With r2SCAN ΔSCF on HSE06 geometries, we obtain for a Hf atom (bonded to 5 O at 1.93 to 2.28 Å; 2.0 Å from the defect's centre; 1.2 Å into the monoclinic HfO2 from the interface) at an O vacancy (charge 0; 2.5 Å into the monoclinic HfO2 from the interface) in a stack of layer of (001)-oriented m-HfO2 with an amorphous SiO2 underlayer (remark: atoms' shifts narrowly missed their lab check; one small model of the interface; the frozen core made Hf's shifts 21% too large in test molecules) a Hf 4f core-level shift relative to the same atom in the defect-free structure of -0.65 eV.